DFT results

crystal & space group & system & method & remark & result \\
\hline
SrZrPt$_{2}$ & - & (110) thin film, slab thickness of about 10 Å, indexed in the ordered cell, Sr atoms nearest the surface replaced with Ca & r²SCAN & - & work function 3.3 eV \\
Sc3Zn4Al2 & C2/m & (001) surface, 14.5 Å film & HSE06 & - & density of states within about 0.2 eV of the Fermi level 0.394 states/eV per atom \\
Y$_{2}$SiGeO$_{7}$ & P4$_{3}$ & - & HSE06 & - & energy of formation -3.1 eV per atom \\
Hf3Ti4N7 & R3m & O substituting for N (site 1 of 7), 4.76% O & PBEsol & - & density of states within about 0.4 eV of the Fermi level 0.379 states/eV per atom \\
Ti$_{5}$Se$_{4}$(001) surface & I4/m & thickness t = 3.4 Å & r²SCAN & - & electron affinity 3.7 eV \\
Bi3AsSe3 & P21/m & Te substituting for Se (site 1 of 3), 1 in 12 & MS1 & doubtful: it includes the strain energy of another functional's geometry & substitution energy 0.0 eV \\
Tl$_{2}$ZrBr$_{6}$ & R-3 & free-standing 2D crystal, 1 ML & HSE06 & - & computed band gap 3.7 eV \\
BaInGa$_{2}$Ge(100) surface & C2 & thickness t = 7.2 Å & HSE06 & doubtful: it includes the strain energy of another functional's geometry & surface energy 0.5 J/m² \\
MgAgInSe$_{3}$(010) surface & Cm & thickness t = 8.5 Å & PET-OMat-S+D3(BJ) (machine-learned potential) & - & surface energy 0.5 J/m² \\
HfPt$_{2}$S$_{3}$Se$_{3}$ & Cm & free-standing 2D crystal, 1 ML & vdW-DF-C09 & - & computed band gap 0.7 eV \\
MgRh$_{2}$Si & Fm-3m & neutral missing Mg atom, relative to the pure elements, supercell of 32 atoms & PBEsol & - & defect formation energy 0.8 eV \\
InSn3Se4 & P4/mmm & (110) surface, 11.8 Å film & HSE03 & doubtful: the cells may differ in a second way, such as a distortion that only some of them made, so their differences needn't come from the stated change & density of states within about 0.2 eV of the Fermi level 0.144 states/eV per atom \\